[rev-vdW-DF2] reaction Al(acac)(CH3)* → Al(CH3)* + acac* on Ni(111), acac: acetylacetonate (remark: this method missed its lab check): activation energy from the adsorbed reactant = 1.08 eV
[RPBE//rev-vdW-DF2] the reaction Ta(CH3O)3(NH3)* → Ta(CH3OH)(CH3O)2(NH2)* on N-terminated ε-TaN(10-11) (remark: the barrier may be too low, as DFT didn't follow the whole path): activation energy from the adsorbed reactant = 0.95 eV